Measurements on Al2CdSe4 (tetragonal, chalcopyrite type, I-4) find a density of 4.54 g/cm³ (calculated from X-ray cell). r2SCAN+rVV10 predicts that Al2CdSe4 (#121) has a density of 4.53 g/cm³ and a cohesive energy of 3.74 eV/atom.

vdW-DF-cx gives beta-LaHO a density of 6.00 g/cm³ and an energy above competing phases of -44 meV/atom.

Experiment gives BaSi2 (P-3m1) a density of 4.26 g/cm³ (high-pressure form, EuGe2 type). PBE gives trigonal BaSi2 (#164) a density of 4.19 g/cm³, an energy above competing phases of 10 meV/atom, a cohesive energy of 4.04 eV/atom and a states at Fermi level of 0.31 per eV per atom.

r2SCAN gives SrHF (#129) a density of 3.62 g/cm³, an energy above competing phases of 15 meV/atom and a cohesive energy of 4.11 eV/atom.

PBE predicts that ThTc2 (P63/mmc) has a density of 12.16 g/cm³, an energy above competing phases of -36 meV/atom, a cohesive energy of 6.82 eV/atom and a states at Fermi level of 0.84 per eV per atom.

r2SCAN predicts that Sn2SrS3 (#164) has a density of 4.50 g/cm³, an energy above competing phases of 107 meV/atom and a cohesive energy of 3.91 eV/atom.

r2SCAN gives NaLaS2 (Cm) a density of 3.69 g/cm³ and a cohesive energy of 4.85 eV/atom.

r2SCAN+rVV10 predicts that RhTc (#187) has a density of 12.14 g/cm³, an energy above competing phases of 2 meV/atom, a cohesive energy of 6.37 eV/atom and a states at Fermi level of 0.85 per eV per atom.

r2SCAN predicts that Mg2PoTe (#156) has a density of 4.53 g/cm³, an energy above competing phases of 3 meV/atom and a cohesive energy of 2.88 eV/atom.

r2SCAN gives KIrB (P63/mmc) a density of 7.02 g/cm³, an energy above competing phases of 176 meV/atom, a cohesive energy of 4.82 eV/atom and a states at Fermi level of 0.19 per eV per atom.

r2SCAN predicts that CsY2CuS4 (Cmcm) has a density of 4.30 g/cm³, an energy above competing phases of -7 meV/atom and a cohesive energy of 4.98 eV/atom.

PBEsol gives Co2YPrI (#187) a density of 6.98 g/cm³ and a states at Fermi level of 0.87 per eV per atom.